First-principles data

We ran DFT (r2SCAN) on Ge on C's site in ZrC [Fm-3m] and found that its q_Bader(Ge) is -1.32 e, its μ(Ge) is 0 μ_B, its relaxation volume is 13.2 Å^3 and its shortest Ge-Zr interatomic distance is 2.52 Å.

When a surface Ge atom (bonded to 2 Si and Ge, and to F of the adsorbate; 0.5 Å below the adsorbate-free surface's top heavy atom) beside reacted SF6 (split into F3S (on Ge), F (on Ge) and 2 × F (on Si)) on bare Si0.5Ge0.5(100), with buckled dimers (p(2×2)) (coverage 0.82 per nm²) is calculated with r2SCAN on r2SCAN+rVV10 geometries (remark: one random arrangement of the alloy; other products may be lower), the net Bader charge of the germanium atom in the ground state is 0.50 e and the QTAIM charge of Ge in the presence of the core hole, including the hole's charge is 0.10 e.

When Ge_i in amorphous Ru₅₀Ti₅₀ (largest-void insertion with ionic relaxation, mean of the per-site values) is calculated with DFT (r2SCAN) (remark: a learned potential made the glass), the Bader effective charge of Ge at its stable site, positive for electron loss is -0.61 e, the Bader atomic volume of Ge in the relaxed resting position is 16.4 Å^3, the magnetic moment of Ge at rest is 0 μ_B and the nearest-neighbor distance of Ge in the relaxed structure is 2.45 Å.

When the (Zr_Y + Ge_Y) complex in cubic Y₂O₃ (charge 0, on the Y site with 6 O at 2.28 Å and the Y site with 6 O at 2.25 to 2.33 Å, atom: Ge with 3 O at 2.00 to 2.06 Å, part of the defect) is calculated with DFT (r2SCAN), the net Bader charge on Ge in the ground state is 1.28 e.

When Ge_i in amorphous W₃₆Si₁₄N₅₀ (largest-void insertion with ionic relaxation, mean of the per-site values) is calculated with DFT (r2SCAN) (remark: a learned potential made the glass), the Bader effective charge of Ge at its stable site, positive for electron loss is 0.20 e, the Bader atomic volume of Ge in the relaxed resting position is 17.3 Å^3, the magnetic moment of Ge at rest is 0 μ_B and the nearest-neighbor distance of Ge in the relaxed structure is 2.12 Å.